DFT results

Compound & Space group & Functional & Result \\
\hline
TiPd3Au4 & Immm & r2SCAN & DOS at the Fermi level (SOC included) 0.39 per eV per atom \\
Sr3Au4 & Immm, no. 71 & r2SCAN & real permittivity ε′ at 633 nm -1.5; imaginary part of the dielectric constant at a wavelength of 633 nm 13 \\
La2Ru2Ga3 & P-1 & r2SCAN & nearest-neighbour Ru–Ga distance 2.54 Å; nearest-neighbour La–Ru distance 2.81 Å \\
nitromagnesite (Mg(NO3)2·6H2O) & - & r2SCAN+rVV10 & B/G 2.86; longitudinal sound velocity 4.45 km s⁻¹; transverse acoustic velocity 2.17 km s⁻¹; vm 2.44 km s⁻¹; Debye temperature (ΘD) 350 K; κph,min 1.1 W/m·K \\
CaLaMg2Ni & P4/mmm, no. 123 & r2SCAN & La quadrupolar coupling magnitude 30.4 MHz; highest nuclear quadrupole resonance frequency of lanthanum 6.51 MHz; Mg-site Vzz -2.90 ×10²¹ V/m²; Mg-site field-gradient asymmetry parameter 0.30; Mg quadrupolar coupling magnitude 14.0 MHz; highest nuclear quadrupole resonance frequency of magnesium 4.11 MHz \\
Rb2TlMn2F7 & I4/mmm, no. 139 & r2SCAN+U & mean Bader atomic volume of rubidium 25.3 Å3; mean Bader atomic volume of thallium 25.8 Å3; mean Bader atomic volume of manganese 9.6 Å3; mean Bader atomic volume of fluorine 14.8 Å3 \\
BaAgMnSe3 & P21/m, no. 11 & r2SCAN & magnetic moment on the manganese atom 3.99 μB \\
Sr2Ca5Sn3N2 & Cmmm, no. 65 & r2SCAN & mean Bader atomic volume of strontium 19.6 Å3; mean Bader atomic volume of calcium 15.4 Å3; mean Bader atomic volume of tin 50.0 Å3; mean Bader atomic volume of nitrogen 20.9 Å3 \\
CaCN2 & R-3m, no. 166 & GW (G₀W₀@r2SCAN) & calculated lowest direct bandgap 6.61 eV; Z_VBM 0.80; renormalisation factor Z at the conduction-band minimum 0.86 \\
La5Sn3 & P63/mcm, no. 193 & r2SCAN & Sn-site Vzz 8.42 ×10²¹ V/m²; Sn-site field-gradient asymmetry parameter 0.31 \\
Sc2Mg3Cu4 & P-3m1 & r2SCAN & G 35.8 GPa; Young's modulus E 93.1 GPa; Poisson's coefficient ν 0.30; ρ_calc 4.62 g cm⁻³; bulk modulus B 77.1 GPa; universal elastic anisotropy (AU) 1.5 \\
CoRuRh2Ir4 & P2/m, no. 10 & r2SCAN & nearest-neighbour Co–Ir distance 2.64 Å; nearest-neighbour Ru–Ir distance 2.64 Å; shortest Rh–Rh bond length 2.68 Å \\